First-principles data

crystal	space group	method	result
rubidium yttrium actinium oxide (Rb4YAc3O8)	R-3m, #166	DFT (r2SCAN)	principal component of the electric field gradient at the yttrium site 6.65 ×10²¹ V/m²; yttrium electric field gradient (EFG) asymmetry parameter 0.00; principal component of the electric field gradient at the actinium site 51.1 ×10²¹ V/m²; actinium electric field gradient (EFG) asymmetry parameter 0.39
titanium niobium silicide (TiNbSi)	P-62m, #189	DFT (r2SCAN)	width of the hyperbolic frequency range 0.00 eV; absorptive part ε_2 of the interband dielectric function averaged from 800 to 2500 nm 36
CaLaCu2Si2	P-3m1	DFT (r2SCAN)	density of states at the Fermi energy 0.34 per eV per atom
CaYF5	C2/c	DFT (r2SCAN)	formation energy from the elements -4.33 eV per atom
Rb2Pu3O8(TeO3)2	P-1, #2	r2SCAN shifted to the HSE06 gap	long-wavelength limit of the optical refractive index n_∞ 1.94; high-frequency dielectric constant 3.75; real refractive index (589 nm) 2.02; long-wavelength birefringence 0.124; birefringence at a wavelength of 589 nm 0.159; Abbe coefficient 13
CaYCuSeS2	Cmcm, #63	r2SCAN + spin-orbit coupling	energy separation of the spin-split valence bands 0.00 meV; linear-in-k valence-band spin-splitting parameter 0.00 eV Å; spin-splitting energy ΔE (CB) 0.00 meV; conduction-band spin-splitting coefficient α 0.00 eV Å
CuFe2(P2O7)2	P21/c, #14	r2SCAN+U	magnetic moment per atom 0.43 Bohr magnetons per atom
Ba3CuTe2O9	P-3m1, #164	DFT (r2SCAN)	bulk modulus K 119 GPa
barium yttrium scandium telluride (Ba2YScTe5)	Cmc21, #36	r2SCAN+rVV10	rate of change of the band gap with pressure -91.1 meV/GPa; calculated band gap volume deformation potential 3.23 eV; calculated direct band gap deformation potential ∂E_g,dir/∂ln V 2.77 eV; K 35.4 GPa
cesium sodium zirconium selenide (CsNaZrSe3)	Cmcm, #63	hybrid DFT (HSE06)	calculated electronic band gap 2.24 eV
La5RhTe4	I4/mmm	r2SCAN+rVV10	elastic modulus c11 85.9 GPa; elastic modulus c12 58.8 GPa; elastic modulus c13 22.2 GPa; elastic modulus c33 130 GPa; elastic modulus c44 19.4 GPa; elastic modulus c66 60.5 GPa
intermetallic NiPt5	C2/m, #12	DFT (r2SCAN)	normalized volume derivative of the magnetic moment, (V/M)(dM/dV) 1.48; K 247 GPa